Relaxed structures from a DFT study of the gas-phase protolysis Mo(OH)2Cl3 + H2O → Mo(OH)3Cl2 + HCl

They can include metastable forms and fragments. Learned potentials proposed many of the starting structures.

A free molecule (2 Cl, 3 H, 1 Mo and 3 O atoms, doublet), relaxed in ωB97X-D3(BJ):
9
pbc="F F F"
Mo -0.107 -0.391 0.067
Cl 0.322 1.941 -0.372
Cl -0.554 -2.575 0.469
O -0.48 -0.475 -1.729
H -0.632 0.335 -2.236
O -1.085 0.241 1.486
H -1.34 1.174 1.527
O 1.699 -0.545 0.442
H 2.177 0.295 0.345

The reactants' complex (3 Cl, 4 H, 1 Mo and 3 O atoms, doublet), relaxed in ωB97X-D3(BJ):
11
pbc="F F F"
Mo -0.036 -0.701 -0.192
Cl -2.093 -1.138 -1.073
Cl 0.648 -2.841 -0.135
Cl 1.947 0.334 0.83
O -0.58 -0.585 1.562
H 0.001 -0.248 2.26
O 0.863 -0.214 -1.697
H 1.657 0.337 -1.741
O -0.696 1.488 -0.246
H -1.604 1.607 0.069
H -0.107 1.961 0.363
